Calculated properties

Within r2SCAN+rVV10, Ca2 Ge5 Se8 Sn1 [Cmmm, orthorhombic] is found to have a decomposition energy ΔEd (compound minus competing phases) of 82 meV/atom and a DOS at EF of 0.01 per eV per atom.